low-density non-crystalline InGaZnO4 (mass density 5.53 g/cm³), Zn atom (bonded to 4 O at 1.91 to 2.12 Å), quenched structure 3, no defects by r²SCAN with semicore states (remark: such values missed their lab check; a learned potential made the glass) => quadrupole coupling C_Q of ⁶⁷Zn 22.8 MHz
amorphous In-Zn oxide (In:Zn = 1:5), Zn atom (bonded to 4 O at 1.87 to 2.08 Å), defect-free, quenched sample 1 by HSE06 on r²SCAN geometries (remark: such values missed their lab check; a learned potential made the glass) => quadrupole coupling C_Q of ⁶⁷Zn 27.3 MHz
amorphous Ga-Zn oxide (Ga:Zn = 1:5), Zn atom (bonded to 4 O; 2.49 Å from the defect) at an O vacancy holding two H (charge +2; as one H on metal and a hydroxyl; the missing O was bonded to 4 Zn; nearest metals Zn at 2.1 Å, Zn at 2.2 Å, Zn at 2.3 Å, Zn at 2.8 Å and Zn at 3.7 Å) by HSE06 on r²SCAN geometries (remark: such values missed their lab check; a learned potential made the glass) => quadrupole coupling C_Q of ⁶⁷Zn -16.0 MHz
amorphous In-Ga-Zn oxide (In:Ga:Zn = 1:3:6), Zn atom (bonded to 4 O; 3.88 Å from the defect) at interstitial H (charge -1; as H on metal; nearest metals Zn at 1.7 Å, In at 1.9 Å, Zn at 2.8 Å, Zn at 2.9 Å and Zn at 3.2 Å) by DFT-r2SCAN (remark: such values missed their lab check; a learned potential made the glass; usually not the lowest form at this charge) => quadrupole coupling C_Q of ⁶⁷Zn -24.9 MHz, field-gradient asymmetry η 0.81
amorphous In-Zn oxide (In:Zn = 1:3), Zn atom (bonded to 4 O; 2.92 Å from the defect) at interstitial H (charge +1; as a hydroxyl; nearest metals Zn at 2.4 Å, Zn at 2.4 Å, Zn at 2.5 Å, Zn at 2.9 Å and Zn at 2.9 Å) by DFT-r2SCAN (remark: such values missed their lab check; a learned potential made the glass) => quadrupole coupling C_Q of ⁶⁷Zn 18.2 MHz, field-gradient asymmetry η 0.43